free pair of neutral technetium and lead atoms, lowest state found, referenced to the free atoms | scalar-relativistic r2SCAN (remark: not checked against measurements) | interaction energy (0.9 Å apart) 466.1 eV | interaction energy (1 Å apart) 294.9 eV
amorphous SiO2 with 4.1 Si-CH3 per nm², C atom (in C5H10O2; bonded to 2 O and C, and to C of the surface) of reacted tBuCOOH (turned into C6H13O2 (with CH3 from the slab, on Si)), coverage 0.69 per nm² | HSE06 ΔSCF on r2SCAN+rVV10 geometries (remark: its lab check passed, but had no case like this; one small patch, and a learned potential made the glass; other products may be lower) | core-level C 1s binding energy (from the vacuum level of the adsorbate-free surface, calibrated to one measured line) 292.90 eV
MFM capacitor at V = 0 (film: Pca21 Hf0.5Zr0.5O2 (001), both electrodes: TiN (111) with Ti termination), 8 cation planes thick, ordered alloy, rock-salt TiN strained to fit the film, abrupt single-domain model, polarization counted from cubic fluorite, polarized from bottom to top, with one O vacancy in the outermost layer at the bottom interface, one per 79 Å², neutral cell | LDA on r2SCAN+rVV10 geometries (remark: not checked against measurements; the film became distorted at an interface) | vacancy formation energy (relative to O2 at 0 K, uncorrected) 6.03 eV
amorphous indium gallium zinc oxide with an atomic ratio of In:Ga:Zn = 4:2:3, O atom (bonded to 2 In and 1 Ga; 3.39 Å from the defect) at interstitial H (charge -1; as H on metal; nearest metals In at 1.8 Å, In at 2.2 Å, Zn at 2.4 Å, In at 2.5 Å and In at 3.1 Å) | DFT-r2SCAN (remark: not checked against measurements; a learned potential made the glass; usually not the lowest form at this charge; without the cell's charged background, about 0.2 eV higher per unit of positive charge; with the core hole its sign may differ) | initial-state O 1s binding-energy shift (relative to its element's mean in the defect-free film) -0.12 eV | initial-state O 1s binding-energy shift (relative to the same atom without the defect) -0.11 eV
bare Co(0001), surface Co atom (bonded to 9 Co, and to P of the adsorbate; 0.1 Å above the adsorbate-free surface's top heavy atom) beside reacted PH3 (split into PH2 (on Co) and H (on Co)), coverage 1.19 per nm² | RPBE ΔSCF on r2SCAN+rVV10 geometries (remark: its lab check passed, but had no case like this; its calibration, in a metal, may not carry over; other products may be lower; about the mean of a spin-split line) | core-level Co 2p3/2 binding energy (from the Fermi level, calibrated to one measured line) 778.24 eV
aluminium nitride, molybdenum at the aluminum position, q = +1, S = 2/2, n_def = 1×10²⁰ cm⁻³, without phonon–carrier scattering, orientational average | HSE06 (partly with r2SCAN force constants) + T-matrix and Boltzmann transport (remark: the same calculation in r2SCAN missed its lab check on dopants that give free carriers; the defect's scattering is probably a little low; leaves out scattering by the defect's spin or reorientation) | lattice thermal conductivity at 300 K (with only the defect's force-constant change) 209 W/(m K)
F atom adsorbed on the Si-terminated NiSi2(111) surface | optB88-vdW//rev-vdW-DF2 (remark: the same calculation in rev-vdW-DF2 missed its lab check) | adsorption energy (negative if bound) -5.40 eV | formation energy (against HF(g) and H2(g)) -1.61 eV
vacuum-separated Hf0.5Zr0.5O2 (100) slab containing 7 cation planes and constructed from the antipolar orthorhombic structure (space group Pbca), indexed with a = 10.0 Å, b = 5.2 Å, c = 5.1 Å, alternating Hf/Zr layers, no adsorbates | r2SCAN+rVV10 (remark: not checked against measurements) | spacing between cation layers 1 and 2 (counted from the face with the higher vacuum level) 2.613 Å | spacing between cation layers 2 and 3 (counted from the face with the higher vacuum level) 2.525 Å | spacing between cation layers 3 and 4 (counted from the face with the higher vacuum level) 2.690 Å | spacing between cation layers 4 and 5 (counted from the face with the higher vacuum level) 2.317 Å | spacing between cation layers 5 and 6 (counted from the face with the higher vacuum level) 2.703 Å | spacing between cation layers 6 and 7 (counted from the face with the higher vacuum level) 2.264 Å